Ba2SiGeTe6 (P-1), P-1 order with 100% unlike pairs / BEEF-vdW (remark: doubtful: it includes the strain energy of another functional's geometry) / total energy with respect to the P1-ordered phase -0.753 meV atom⁻¹